Computed values

ScAlNb2O8 [Cm], S substituting for O (site 5 of 8), 1 in 32 / HSE06 / calculated widest gap near the Fermi level: 3.601 eV / calculated gap between filled and empty levels: 3.601 eV
RbSb [P21/c], Si substituting for Sb (8-fold site), 1 in 16 / HSE06 / calculated widest gap near the Fermi level: 0.810 eV / calculated gap between filled and empty levels: 0.810 eV / net spin moment of the cell: 1 μB / largest spin moment on one atom: 0.294 μB; vs experiment: undoped RbSb (phase not stated): band gap 0.88 eV
IrAsTe [P213], neutral As vacancy, 48-atom cell / r2SCAN+rVV10 / calculated widest gap near the Fermi level: 0.537 eV / calculated gap between filled and empty levels: 0.000 eV
AuMgKSe2 [P2/c], Mg_Au^0 center, 30-atom cell / HSE06 / calculated widest gap near the Fermi level: 1.783 eV / calculated gap between filled and empty levels: 0.000 eV
Na3InCl6 [P-31c] / TASK / calculated widest gap near the Fermi level: 5.572 eV / calculated gap between filled and empty levels: 5.572 eV
Ga2BAs2Sb [Cm] / HSE06 / calculated widest gap near the Fermi level: 1.314 eV / calculated gap between filled and empty levels: 1.314 eV
VSc3O7 [C2221], Mo_V center, 1 in 4 / r2SCAN / calculated widest gap near the Fermi level: 1.547 eV / calculated gap between filled and empty levels: 0.164 eV
HgCu2Br3I [P1], Se_I center, 1 in 5 / HSE06 / calculated widest gap near the Fermi level: 0.931 eV / calculated gap between filled and empty levels: 0.717 eV / net spin moment of the cell: 1 μB / largest spin moment on one atom: 0.266 μB
Ba4P2S [I41/amd], Se_P center, 1 in 8 / HSE06 / calculated widest gap near the Fermi level: 1.514 eV / calculated gap between filled and empty levels: 0.000 eV
AlGa2NP2 [Cm], In_Ga center (site 1 of 4), 1 in 12 / PBE0+SOC / calculated widest gap near the Fermi level: 1.448 eV / calculated gap between filled and empty levels: 1.448 eV
Bi2Te3, V_Bi^0 center (6-fold site) in a sheet, 30-atom cell / HSE06 / calculated widest gap near the Fermi level: 1.119 eV / calculated gap between filled and empty levels: 0.000 eV
AlZnAsSe [R3m] / LAK / calculated widest gap near the Fermi level: 2.502 eV / calculated gap between filled and empty levels: 2.502 eV
NbCsP2O8 [C2/m], F_O center (site 1 of 3), 1 in 24 / HSE06 / calculated widest gap near the Fermi level: 3.574 eV / calculated gap between filled and empty levels: 0.194 eV / net spin moment of the cell: 1 μB / largest spin moment on one atom: 0.319 μB
MgCrP2O7 [C2], neutral O vacancy (site 3 of 4), 33-atom cell / HSE06 / calculated widest gap near the Fermi level: 4.016 eV / calculated gap between filled and empty levels: 4.016 eV / net spin moment of the cell: 12 μB / largest spin moment on one atom: 3.387 μB
AgNCO [P21/m] / evGW0@PBEsol / calculated widest gap near the Fermi level: 3.753 eV / calculated gap between filled and empty levels: 3.753 eV
TiBaAs2O8 [C2/m], Si_As center, 1 in 8 / N12 / calculated widest gap near the Fermi level: 2.108 eV / calculated gap between filled and empty levels: 0.532 eV
NbKO3 [Pm], La_K center, 1 in 6 / r2SCAN-L / calculated widest gap near the Fermi level: 2.048 eV / calculated gap between filled and empty levels: 0.000 eV
Sc3AlN4 [P2/m], Ge substituting for Al, 1 in 4 / r2SCAN / calculated widest gap near the Fermi level: 0.742 eV / calculated gap between filled and empty levels: 0.000 eV
Zn4Hg3CdTe8 [Pmm2] / HSE06 / calculated widest gap near the Fermi level: 1.018 eV / calculated gap between filled and empty levels: 1.018 eV
NiTeO4 [Imma] / SCAN0 (remark: not the ground state) / calculated widest gap near the Fermi level: 3.606 eV / calculated gap between filled and empty levels: 3.606 eV / largest spin moment on one atom: 1.751 μB
Al4InSc3N8 [Pm], V_Al^0 center (site 3 of 4), 48-atom cell / DD-RSH-CAM / calculated widest gap near the Fermi level: 1.226 eV / calculated gap between filled and empty levels: 0.852 eV / net spin moment of the cell: 3 μB / largest spin moment on one atom: 0.628 μB
SiGe [Pnnm] / GFN1-xTB (tight binding) / calculated widest gap near the Fermi level: 0.310 eV / calculated gap between filled and empty levels: 0.310 eV; vs experiment: Si0.5Ge0.5 (alloy, amorphous): optical gap 1.45 eV (film, hydrogenated a-Si,Ge:H, about 50 at.% Ge, glow discharge, Tauc plot)
H3Sn2PCO3Cl2 [P-1], Si substituting for P, 1 in 4 / HISS / calculated widest gap near the Fermi level: 2.732 eV / calculated gap between filled and empty levels: 1.748 eV / net spin moment of the cell: 1 μB / largest spin moment on one atom: 0.178 μB
Ga7InTe2Se6 [P1] / HSE06+D3(BJ) / calculated widest gap near the Fermi level: 1.016 eV / calculated gap between filled and empty levels: 1.016 eV